Computed values

Within PBEsol ΔSCF on HSE06 geometries, a Si atom (bonded to 2 O at 1.58 to 1.59 Å, 1 H at 1.67 Å and 1 Si at 2.34 Å; bonded to the added H; 1.1 Å into the Si from the interface) at a regular Si-Si bond with added H (charge +1; 1.9 Å into the Si from the interface) in a stack of SiO2 on Si(001) (model 2) (remark: atoms' shifts narrowly missed their lab check; one small model of the interface; the frozen core made Si's shifts 12% too large in test molecules) is found to have a Si 2p CLS vs. the average BE inside defect-free Si of 2.43 eV, an initial-state contribution to the Si 2p core-level shift relative to the mean line position inside the defect-free Si of 1.92 eV and a screening contribution to the Si 2p binding-energy shift with respect to the average inside the silicon without the defect of 0.51 eV.